Calculated properties

According to DFT (LDA), CdSnGeO2Br2 (Cm) (remark: doubtful: the cell and its end members may not have kept one structure) has a mixing energy relative to CdSn2O2Br2 and CdGe2O2Br2 in the C2/m structure of 3.226 meV atom⁻¹.
According to rSCAN, vacancy-ordered double perovskite Rb2TeBr6 (Fm-3m) has a hole effective mass mh* harmonically averaged over directions of 1.545 m_0.
According to MACE-MPA-0 (machine-learned potential), TiSiO4 (I-4) has a lowest optical phonon frequency at Γ (imaginary shown as negative) of 76.91 cm⁻¹.
At the DD-RSH-CAM level, Ba2Sc2Ag2SeS5 (Cm) shows a calculated band gap Eg of 1.93 eV.